At the HSE06 level, Fe on Ga's site next to interstitial Li in beta-Ga2O3 (C2/m) (in its lowest form at each charge) (remark: the supercell may bias an open shell's anisotropy; not checked against measurements) shows a formation energy relative to the unstrained crystal at -1.5% hydrostatic volume strain, defect charge 0 of 166 meV, a formation energy relative to the unstrained crystal at +1.5% hydrostatic volume strain, defect charge 0 of -158 meV, a ΔE$_{form}$ (-2% biaxial strain, (001) plane, q = 0) of 446 meV, a ΔE$_{form}$ (+2% biaxial strain, (001) plane, q = 0) of -402 meV, a ΔE$_{f}$ (q = 0) at -1% strain under uniaxial stress along [100] of 104 meV and a ΔE$_{f}$ (q = 0) at +1% strain under uniaxial stress along [100] of -103 meV.

At the HSE06 level, C on Si's site next to Mg on Si's site in 4H-SiC (P63mc) (in its lowest form at each charge) (remark: not checked against measurements) shows a hydrostatic strain-induced shift in formation energy for charge state q = -1 at ΔV/V = -1.5%, with E$_{F}$ at the valence band maximum of -58 meV, a hydrostatic strain-induced shift in formation energy for charge state q = -1 at ΔV/V = +1.5%, with E$_{F}$ at the valence band maximum of 51 meV, a ΔE$_{form}$ (-2% biaxial strain, (001) plane, q = -1, E$_{F}$ at VBM) of -239 meV, a ΔE$_{form}$ (+2% biaxial strain, (001) plane, q = -1, E$_{F}$ at VBM) of -36 meV, a formation energy at -1% strain under [100] uniaxial stress relative to the unstrained crystal, charge state -1, energetically most favourable orientation, Fermi level at the valence band maximum of -125 meV and a formation energy at +1% strain under [100] uniaxial stress relative to the unstrained crystal, charge state -1, energetically most favourable orientation, Fermi level at the valence band maximum of -44 meV.

According to HSE06, the F–Zn complex (F$_{\mathrm{i}}$–Zn$_{\mathrm{Si}}$) in silicon (Si) (minimum-energy configuration at every charge state) has a formation energy relative to the unstrained crystal at -1.5% hydrostatic volume strain, defect charge 0 of 144 meV, a formation energy relative to the unstrained crystal at +1.5% hydrostatic volume strain, defect charge 0 of -144 meV, a strain-induced change in formation energy of the defect in charge state 0, most favourable orientation, (001) biaxial strain of -2% of 206 meV, a strain-induced change in formation energy of the defect in charge state 0, most favourable orientation, (001) biaxial strain of +2% of -280 meV, a ΔE$_{form}$ (-1% strain, uniaxial stress ∥ [110], q = 0, most stable orientation) of -4 meV and a ΔE$_{form}$ (+1% strain, uniaxial stress ∥ [110], q = 0, most stable orientation) of -113 meV.

According to HSE06, the vacancy–La complex (V$_{\mathrm{O}}$–La$_{\mathrm{Zr}}$) in HZO (HfZrO$_{4}$) (No. 7) (ordered phase of the alloy, minimum-energy defect configuration at each q) (remark: the supercell may bias an open shell's anisotropy; not checked against measurements) has a formation energy relative to the unstrained crystal at -1.5% hydrostatic volume strain, defect charge 0 of 169 meV, a formation energy relative to the unstrained crystal at +1.5% hydrostatic volume strain, defect charge 0 of -171 meV, a ΔE$_{form}$ (-2% biaxial strain, (001) plane, q = 0) of 258 meV, a ΔE$_{form}$ (+2% biaxial strain, (001) plane, q = 0) of -281 meV, a ΔE$_{f}$ (q = 0) at -1% strain under uniaxial stress along [100] of 43 meV and a ΔE$_{f}$ (q = 0) at +1% strain under uniaxial stress along [100] of -44 meV.

According to HSE06, the O–S complex (O$_{\mathrm{i}}$–S$_{\mathrm{O}}$) in m-hafnia (minimum-energy configuration at every charge state) (remark: not checked against measurements) has a hydrostatic strain-induced shift in formation energy for charge state q = -2 at ΔV/V = -1.5%, with E$_{F}$ at the valence band maximum of 190 meV, a hydrostatic strain-induced shift in formation energy for charge state q = -2 at ΔV/V = +1.5%, with E$_{F}$ at the valence band maximum of -146 meV, a ΔE$_{form}$ (-2% biaxial strain, (001) plane, q = -2, E$_{F}$ at VBM) of 524 meV, a ΔE$_{form}$ (+2% biaxial strain, (001) plane, q = -2, E$_{F}$ at VBM) of -381 meV, a formation energy relative to the unstrained crystal at -1% strain under [100] uniaxial stress, charge -2, Fermi energy at the valence band edge of 67 meV and a formation energy relative to the unstrained crystal at +1% strain under [100] uniaxial stress, charge -2, Fermi energy at the valence band edge of -64 meV.